Calculated properties

Compound, Functional, Remark, Hole barrier [eV]
Fm-3m Pt(111) on Fm-3m PbTe(100), r2SCAN+rVV10 with HSE06 band edges, this method failed a lab check: a barrier's change between two metals on one substrate, 0.661
AgIr on a-Al2O3, r2SCAN with HSE06 band edges, a learned potential made the glass; doubtful, 4.15
W3Mg on amorphous Al2O3, r2SCAN with HSE06 band edges, a learned potential made the glass; doubtful, 4.86
a-Ti0.8Si0.2O2 on top of 4H-SiC, r2SCAN with hybrid band edges, a learned potential made the glass, 2.12
Ir on amorphous ZrO2, r2SCAN with HSE06 band edges, a learned potential made the glass; doubtful, 3.11
SbTa on a-ZrO2, r2SCAN with HSE06 band edges, a learned potential made the glass; doubtful, 3.41
AuTa on a-HfO2, r2SCAN with HSE06 band edges, a learned potential made the glass; doubtful, 3.76
BaLa on a-Al2O3, r2SCAN with HSE06 band edges, a learned potential made the glass; doubtful, 5.14
Tl3Hf on amorphous Al2O3, r2SCAN with HSE06 band edges, a learned potential made the glass; doubtful, 4.31
Ir on a-Al2O3, r2SCAN with HSE06 band edges, a learned potential made the glass; doubtful, 3.51
amorphous Nb2Sr2O7 on 4H-SiC, r2SCAN with hybrid band edges, a learned potential made the glass, 2.97
a-Al0.9Y0.1O1.5 on top of GaN, r2SCAN with hybrid band edges, a learned potential made the glass, 1.45
full-Heusler Co2MnGe(110) deposited on cubic CsPbBr3(110), r2SCAN+rVV10 with HSE06 band edges, this method failed a lab check: a barrier's change between two metals on one substrate, 0.515
FeTa on a-HfO2, r2SCAN with HSE06 band edges, a learned potential made the glass; doubtful, 4.16
Mg3Pt on a-Al2O3, r2SCAN with HSE06 band edges, a learned potential made the glass; doubtful, 4.93
RuY on a-Al2O3, r2SCAN with HSE06 band edges, a learned potential made the glass; doubtful, 5.07